First-principles data

One impact of a neutral 50 eV Ar atom on Si0.5Ge0.5(100)-p(2×2) (clean, buckled dimers) (incident at 75° from the normal, on a line that passes 1.98 Å from Ge at the top and 1.95 Å from Si 0.9 Å below the top, slab at 0 K) was studied in r2SCAN molecular dynamics (remark: the error in the total energy is over a tenth of the energy lost; one trajectory, not a mean), where its final kinetic energy of the remaining atoms after 180 fs equals 0.51 eV, its potential-energy increase ΔEp in the final frame, at 180 fs equals 0.99 eV and its energy dissipated by the damping representing the surrounding solid by the end of the 180 fs run equals 0.14 eV.
Within a collision-limit estimate on ωB97M(2)//PBE0-D3(BJ) with Lindemann falloff, the gas-phase reaction CHCF → CCF + H (remark: not checked against measurements) is found to have a log10 of an upper bound on the rate constant in s⁻¹ at 300 °C, in 100 Pa of N2 of -37.6.
the gas-phase dissociation NHEt → C2H5 + NH (parent molecule: ethylaminyl radical) was studied in ωB97M-V//ωB97X-D3(BJ) (remark: not checked against measurements), where its bond dissociation energy (BDE) at 0 K equals 3.37 eV.
Within r2SCAN-D4//ωB97X-D3(BJ), the gas-phase ion-pair formation e⁻ + Si(OMe)2(OEt) → Si(OMe)(OEt)⁺ + OCH3⁻ + e⁻ (remark: not checked against measurements) is found to have a thermochemical threshold Eth(0 K) of 9.64 eV.